Simulation summary

crystal	symmetry	functional	remark	result
orthorhombic MoAsO4	No. 33	r2SCAN+U	-	calculated least direct gap 1.30 eV
rhombohedral Ni3TiO5	No. 166	r2SCAN+U	-	calculated least direct gap 3.24 eV
tetragonal Ba2Sm2ZnNiMnFeO10	No. 115	r2SCANh	4f levels left out	calculated least direct gap 2.55 eV
RbTlGe2Te3	P213	HSE06	-	calculated least direct gap 1.77 eV; calculated band gap with spin-orbit coupling 1.47 eV
MnInGaAlO6	P3m1	HSE06	-	calculated least direct gap 2.18 eV; density 5.73 g/cm³; energy above competing phases 98 meV/atom
CaMg3Te4	P4/mmm	HSE06	-	calculated least direct gap 1.38 eV; calculated band gap with spin-orbit coupling 0.60 eV
orthorhombic Li5CaF7	No. 63	HSE06	-	calculated least direct gap 9.32 eV
triclinic BiTiOsO6	No. 1	HSE06	-	calculated least direct gap 2.33 eV; density 6.71 g/cm³